Simulation summary

DFT-r2SCAN predicts that Fe2Ge [P-62m] has an E_f of 0.0 eV/atom. DFT-r2SCAN predicts that Ba2In2O5 (barium indium oxide) [Pbca] has an E_f of -2.3 eV/atom.